Computed values

- CaF$_4$Pd in I4/mcm, #140: r2SCAN enthalpy of formation -2.82 eV/atom
- (Ni$_{0.75}$Rh$_{0.25}$)$_2$Si in Pnma, #62, randomly mixed alloy: r2SCAN enthalpy of formation -0.59 eV/atom
- Zr$_{0.233}$Ta$_{0.767}$C in Fm$\bar{3}$m, #225, randomly mixed alloy: r2SCAN enthalpy of formation -0.78 eV/atom
- SnSeTe (37.5% Te) in Pnma, #62, randomly mixed alloy: r²SCAN+rVV10 enthalpy of formation -0.39 eV/atom